Compound  Symmetry  Method  Remark  Result
Cs4NaPbNS3  P-1  r2SCAN  -  volume 39 Å3/atom
V₂OS₃  P2₁/m  r2SCAN+rVV10  the magnetic order is undecided  maximum magnetic moment on an individual atom 1.07 μB; saturation magnetic polarisation J_s 0.23 T; energy advantage of parallel spin alignment over the best alternative arrangement 1 meV per magnetic atom
Sc₂SnSe₅  C2/m  r2SCAN+rVV10  -  computed bandgap 0.0 eV
CuPd₂F₆  P2₁/c  r2SCAN  -  heat of formation -1.5 eV/atom